DFT results

Ac2MgNi2(100) slab [P4/mbm], NSP calculation by DFT (r2SCAN) => surface energy 0.87 J/m²
NaCu5S3 [P6322] by DFT (r2SCAN) => magnetization M 0.00 μB per atom
BaAl4 [I4/mmm], (101) surface by r2SCAN+rVV10 => surface energy 1.02 J/m²
EuRu2C2(111) slab [Fddd] by RPBE => ΔE‡(CO* dissociation, RPBE) 2.05 eV, E_a(CO(g) dissociative adsorption, RPBE) 0.51 eV, DFT-RPBE energy of side-by-side CO dissociation products -0.41 eV, RPBE energy of the CO dissociation transition state relative to the gas-phase molecule and clean surface 0.51 eV, non-dissociative CO adsorption energy with the RPBE functional -1.54 eV
B-decorated Σ11(113) boundary in Al by our DFT code (PBE) => grain-boundary energy γ_GB 0.042 J/m², work of separation W_sep 1.75 J/m², E_seg of the least bound solute -0.490 eV, grain-boundary expansion e_GB 0.290 Å
V_O3 (threefold site) adjacent to Sn in HfO2 with Δμ(O) = −2 eV by VASP (PBEsol, Makov-Payne) => thermodynamic trap depth for the first electron 1.80 eV, first-electron lattice relaxation energy E_rel 1.35 eV, optical detrapping energy of the first captured electron 3.15 eV, E_B 0.393 eV
ReNi2Ir2 [C2/m] by DFT (r2SCAN) => theoretical band-gap energy 0.00 eV
Ti2Ta2Al2C5 [R-3m] by DFT (r2SCAN) => magnetization M 0.00 μB per atom
arsenic-doped silicon (9×10¹⁴ cm⁻³) at a strain of +0.36% by VASP (PBEsol) (remark: the next with an even envelope) => energy difference between the ground state and the next level 4.10 meV
Li4AsCl [I41/a] by hybrid DFT (HSE06) => theoretical minimum direct band gap 2.97 eV
Ca2MnIrSi2 [P-4m2] by DFT (r2SCAN) => E_f -0.67 eV/atom
gallium-doped germanium grown at 550 °C with a dopant concentration of 10^20.41 cm⁻³ by our DFT code (r2SCAN) (remark: an upper limit) => log10 of the compensating charge density in e/cm³ 12